DFT results

Formula; Symmetry; System; Functional; Remark; Result; measured
ordered Mg0.75Zn0.25SiO3; No. 5; -; r2SCAN+D3(BJ)-ATM; -; formation energy -2.88 eV/atom; -
B20 RhGe; P213; Sn substituting for Ge, 1 in 16; rev-vdW-DF2; -; density of states within about 0.4 eV of the Fermi level 0.318 states/eV per atom; -
B1 lead sulfide; -; -; rev-vdW-DF2; -; "longitudinal speed of sound in a polycrystal 3.582 km/s; transverse speed of sound in a polycrystal 2.045 km/s; elastic Debye temperature 223.4 K"; longitudinal speed of sound 3450 m/s, or 3.45 km/s (300 K, ultrasonic pulse-echo), transverse speed of sound 1910 m/s (NaCl type), Debye temperature 227 K (200 K, calorimetric)
LiSbSeS; No. 6; -; PET-OMat-S (machine-learned potential); doubtful: the cell and its end members may not have kept one structure; energy of mixing from LiSbS2 and LiSbSe2 in the P21/m structure 9.041 meV/atom; -
Ga2AlP3; I-4m2; -; GGA-PBEsol; -; "lattice constant a 3.854 Å; lattice constant c 16.33 Å; density 3.550 g/cm³; mean distance to the nearest neighbour 2.358 Å; shortest distance between two atoms 2.356 Å"; -
ordered PdSn0.5Ge0.5; No. 31; -; GGA-PBE; -; density of states within about 0.4 eV of the Fermi level 0.269 states/eV per atom; -
Si4C3Ge; No. 6; B atom occupying a C lattice site (site 3 of 3), 8.33% B substitution; GGA-PBEsol; -; density of states within about 0.4 eV of the Fermi level 0.094 states/eV per atom; -
γ-gallium selenide; No. 160; nanosheet, 3L; r2SCAN+D4; -; hole mass (harmonic mean over directions) 4.442 m_e; -
IrCo (11-20) surface; No. 166; film thickness 6.5 Å; GGA-PBE; -; "density of states within about 0.2 eV of the Fermi level 1.383 states/eV per atom; spin polarisation near the Fermi level -11.93 %; largest spin moment on one atom 1.769 μB"; -
willemite-II silicon nitride; -; neutral N vacancy, calculated in a cell of 56 atoms; r²SCAN; -; "net spin moment of the cell 1 μB; largest spin moment on one atom 0.050 μB"; -
ordered W0.5Mo0.5SSe; No. 160; -; r2SCAN+D3(BJ); -; "lattice constant a 3.236 Å; lattice constant c 38.05 Å"; -
Pb2SSe; C2/m; (010) surface, 6.3 Å film; GGA-PBEsol; doubtful: it includes the strain energy of another functional's geometry; surface energy 0.67 J/m2; -
Na3Ag3O2I2; P-4m2; neutral O interstitial, 30-atom cell; GGA-PBEsol; -; "calculated widest gap near the Fermi level 0.540 eV; calculated gap between filled and empty levels 0.540 eV"; -
Hg2ZnTe3; No. 44; -; GGA-PBE; -; formation energy -0.25 eV/atom; -
HfWO4 (101) surface; No. 123; film thickness 8.6 Å; GGA-PBE; -; density of states within about 0.2 eV of the Fermi level 0.524 states/eV per atom; -
LaNi2SiGe; No. 42; -; GGA-PBE; doubtful; density of states within about 0.4 eV of the Fermi level 0.741 states/eV per atom; -